With r2SCAN, we obtain for chlorine trapped by the nitrogen vacancy in trigonal Nb$_{2}$N (P-31m) (most stable of the nonequivalent N vacancy sites, Cl neighboring 6 Nb) a closest Cl-Nb contact of 2.36 Å and an off-center displacement of Cl from the vacancy at the nearest ideal N site of 0.00 Å.